Within PBEsol+DMFT at 600 K with a fixed double counting, paramagnetic, Mn3Fe (space group Pmmm) is found to have a charge gap of the paramagnetic DMFT solution of 0.0 eV, a largest single-axis instantaneous local moment from dynamical mean-field theory of 3.40 μ_B and a DMFT persistent local moment of 3.11 μ_B.
orthorhombic Y3Ru (space group #62) was studied in r²SCAN+DMFT at 600 K with a fixed double counting, paramagnetic, where its charge gap of the paramagnetic DMFT solution equals 0.0 eV, its mass renormalisation factor within DMFT equals 1.01 and its instantaneous local moment (DFT+DMFT) equals 1.427 μ_B.
tetragonal TiCoPt2 (space group #123) was studied in r²SCAN+DMFT at 600 K with a fixed double counting, paramagnetic, where its charge gap of the paramagnetic DMFT solution equals 0.0 eV, its largest single-axis instantaneous local moment from dynamical mean-field theory equals 1.55 μ_B and its maximum single-axis long-lived local moment of the paramagnetic phase from DMFT equals 0.47 μ_B.
Within r²SCAN+DMFT at 600 K with a fixed double counting, paramagnetic, orthorhombic YMn2B6 (space group #71) (double counting: fixed, kelvin: 600) is found to have a charge gap of the paramagnetic DMFT solution of 0.0 eV.
Within PBEsol+DMFT at 600 K with a fixed double counting, paramagnetic, tetragonal Hf2NbIn (space group #123) is found to have a charge gap of the paramagnetic DMFT solution of 0.0 eV, a mass renormalisation factor within DMFT of 1.05, a DMFT Sommerfeld coefficient per mole of formula units of 8.7 mJ/(mol K²), a largest single-axis instantaneous local moment from dynamical mean-field theory of 1.72 μ_B and a maximum single-axis long-lived local moment of the paramagnetic phase from DMFT of 0.15 μ_B.
Within PBEsol+DMFT at 600 K with a fixed double counting, paramagnetic, Ta3Co3C (space group Fd-3m) is found to have a charge gap of the paramagnetic DMFT solution of 0.0 eV, a mass renormalisation factor within DMFT of 1.46, a DMFT Sommerfeld coefficient per mole of formula units of 20.9 mJ/(mol K²), a largest single-axis instantaneous local moment from dynamical mean-field theory of 1.53 μ_B and a maximum single-axis long-lived local moment of the paramagnetic phase from DMFT of 0.40 μ_B.
tetragonal TiNi2 (space group #139) was studied in r²SCAN+DMFT at 600 K with a fixed double counting, paramagnetic, where its charge gap of the paramagnetic DMFT solution equals 0.0 eV, its mass renormalisation factor within DMFT equals 1.22, its DMFT Sommerfeld coefficient per mole of formula units equals 6.2 mJ/(mol K²), its instantaneous local moment (DFT+DMFT) equals 1.58 μ_B and its DMFT persistent local moment equals 0.09 μ_B.
Y2OsGa3 (space group P63/mmc) (double counting: fixed, bands: pbesol, kelvin: 600) was studied in PBEsol+DMFT at 600 K with a fixed double counting, paramagnetic, where its charge gap of the paramagnetic DMFT solution equals 0.0 eV, its mass renormalisation factor within DMFT equals 1.03, its DMFT Sommerfeld coefficient per mole of formula units equals 6.4 mJ/(mol K²), its maximum single-axis long-lived local moment of the paramagnetic phase from DMFT equals 0.07 μ_B and its largest single-axis instantaneous local moment from dynamical mean-field theory equals 1.52 μ_B.
orthorhombic Y2Co2Al (space group #71) was studied in r²SCAN+DMFT at 600 K with a fixed double counting, paramagnetic, where its charge gap of the paramagnetic DMFT solution equals 0.0 eV.
rhombohedral Sr2Ni5Cu12 (space group #166) was studied in PBEsol+DMFT at 600 K with a fixed double counting, paramagnetic, where its charge gap of the paramagnetic DMFT solution equals 0.0 eV, its mass renormalisation factor within DMFT equals 1.38, its DMFT Sommerfeld coefficient per mole of formula units equals 29.2 mJ/(mol K²), its largest single-axis instantaneous local moment from dynamical mean-field theory equals 0.97 μ_B and its maximum single-axis long-lived local moment of the paramagnetic phase from DMFT equals 0.18 μ_B.
tetragonal Bi2NiO6 (space group #136) (double counting: following, bands: pbesol, kelvin: 600) was studied in PBEsol+DMFT at 600 K with no U on the anions, paramagnetic, where its charge gap of the paramagnetic DMFT solution equals 0.0 eV, its maximum single-axis long-lived local moment of the paramagnetic phase from DMFT equals 1.67 μ_B and its largest single-axis instantaneous local moment from dynamical mean-field theory equals 1.79 μ_B.
Within PBEsol+DMFT at 600 K with a fixed double counting, paramagnetic, triclinic Fe3Ga3Ge2 (space group #2) is found to have a charge gap of the paramagnetic DMFT solution of 0.0 eV, a mass renormalisation factor within DMFT of 2.16, a DMFT Sommerfeld coefficient per mole of formula units of 42.2 mJ/(mol K²), a largest single-axis instantaneous local moment from dynamical mean-field theory of 2.04 μ_B and a maximum single-axis long-lived local moment of the paramagnetic phase from DMFT of 1.15 μ_B.